Simulation summary

Crystal, Symmetry, Case, Theory, Remark, Result, measured
WO₃, "Cmcm, No. 63", -, r²SCAN, -, static dielectric constant 70, WO3 (P21/c): static permittivity = 300
Ag₂BeGeS₄, "I4̄, No. 82", -, r²SCAN, -, mean static permittivity 9.1; mean polar phonon 39 meV; mean phonon 29 meV, -
SrNiF₆, "R3̄m, No. 166", -, r2SCAN+U, has imaginary modes; without LO-TO splitting, highest zone-center phonon 638 cm-1, -
Ta12O29, C2/m, -, r²SCAN, -, computed band gap 0.0 eV, -
TiAl3-type TaPd₃, -, evaluated at temperature T = 600 K, r²SCAN, -, cubic forces at classical thermal displacements percent of harmonic 21; four phonon percent of heat carrying phonons scattering 19; tunnelling percent of conductivity 4, -
alpha-PtO₂, "P3̄m1, No. 164", -, r2SCAN+rVV10, -, cohesive energy with spin-orbit coupling 4.39 eV/atom, -
Ga₈As₇N, "F4̄3m, No. 216", -, r2SCAN+SOC, "The undoped crystal's own electrons and holes change the coefficient by 10 μV/K or more up to 10²⁰ per cm³ at 300 K, up to 10²⁰ at 600 K and up to 10²⁰ at 900 K, and the second set's often at heavier doping and lower temperature too. Those values, of which some even have their sign reversed, hang on the overlap, and on giving electrons and holes the same relaxation time. r2SCAN can close a real gap. HSE06 gives these bands no gap", undoped conductivity over relaxation time (300 K) 7.6 ×10¹⁸ per Ω m s; undoped conductivity over relaxation time (600 K) 12 ×10¹⁸ per Ω m s; undoped conductivity over relaxation time (900 K) 17 ×10¹⁸ per Ω m s, -
SrAlSi₅O₂N₇, "P1, No. 1", -, r²SCAN, -, strongest Raman line 58 cm-1; strongest Raman line percent of area 20; strongest Raman line efficiency 29 ×10⁻⁹ per cm per sr; total Raman efficiency 140 ×10⁻⁹ per cm per sr; mean electronic permittivity 3.61, -